Computed values

| compound | symmetry | method | result |
|---|---|---|---|
| tetragonal Ag2AlBSe4 | I-4 | r²SCAN | G 17.9 GPa; Young's modulus 49.3 GPa; ν 0.38; mass per unit volume 5.41 g cm⁻³; bulk modulus under hydrostatic loading 67.4 GPa; elastic anisotropy (universal index) 0.47 |
| tetragonal Ca2CuAu3Sn4 | P-4m2 | r²SCAN | avg. Bader vol. (Ca) 15.6 Å^3; avg. Bader vol. (Cu) 17.8 Å^3; avg. Bader vol. (Au) 29.0 Å^3; avg. Bader vol. (Sn) 24.7 Å^3 |
| rhombohedral Pu2Rh3P | R-3m | r²SCAN | density of states at the Fermi level with spin-orbit coupling 0.66 per eV per atom |
| monoclinic Ba2CaYTe4 | P2/m | r2SCAN+rVV10 | interband part of Im ε(ω) at a photon energy of 3 eV 3.6; interband part of Im ε(ω) at a photon energy of 5 eV 8.5 |
| monoclinic ScCr3O9 | Cc | r2SCAN+U | hole effective mass at 2 degrees from the crystallographic a direction 7.5 mₑ; hole effective mass along the b axis 16 mₑ; valence-band hole effective mass at an angle of 2° to the reciprocal axis c* 49 mₑ |
| orthorhombic CsCdScF6 | Imma | r²SCAN | Cs 5p orbital occupancy per atom 6.0; occupied Cs 5p band centre relative to the VBM -5.50 eV; Cd 4d orbital occupancy per atom 9.9; occupied Cd 4d band centre relative to the VBM -4.79 eV; Sc 3d orbital occupancy per atom 1.0; occupied Sc 3d band centre relative to the VBM -3.02 eV |
| HfZrTi | P-6m2 | r²SCAN | maximum ρλ over the transport axes 17.3 ×10⁻¹⁶ Ω m²; spin polarization P of the electric current 1 % |
| tetragonal Ti5MnCo4 | P4/mmm | r2SCAN + spin-orbit coupling | total spin magnetisation (μ₀M_spin) 0.26 T |
| monoclinic Ba8RhIr2 | C2/m | r2SCAN+rVV10 | dNN(Ba–Ir) 2.76 Å; dNN(Ba–Rh) 2.91 Å |
| cubic MnAl10 | Fd-3m | r²SCAN | saturation magnetic polarisation Js 0.13 T; P(EF) -9 % |
| TlAlGeO4 | P31c | r²SCAN | Ge 4s orbital occupancy per atom 0.5; occupied Ge 4s band centre relative to the VBM -7.45 eV; Ge 4p orbital occupancy per atom 1.0; occupied Ge 4p band centre relative to the VBM -4.32 eV; O 2p orbital occupancy per atom 5.1; occupied O 2p band centre relative to the VBM -2.34 eV |
| Ba2Mg2CuP3 | P63/mmc | r²SCAN | bulk elastic modulus 58 GPa |